| Formula | Symmetry | Case | Functional | Electron effective mass [m_e] |
|---|---|---|---|---|
| Ge3SiC4 | P-6m2 | [11-20] axis strained by +2%, remaining dimensions unchanged | rev-vdW-DF2 | 0.36 |
| BaSiO3 | Pm-3m | with the lattice vectors of SrSiO3 | MS2 | 0.30 |
| MnCaNa2P2O8 | P-3m1 | - | DFT-PBEsol | 1.06 |
| AlAgGeO4 | C2 | - | DFT-PBEsol | 0.39 |